PaRb2CsO4 (No. 12) | r2SCAN | field gradient Vzz (Cs) -28.8 ×10²¹ V/m² | field gradient's asymmetry (Cs) 0.41 | quadrupole coupling size (Cs) 2.39 MHz | highest NQR line (Cs) 0.503 MHz | field gradient Vzz (Rb) -7.21 ×10²¹ V/m² | field gradient's asymmetry (Rb) 0.69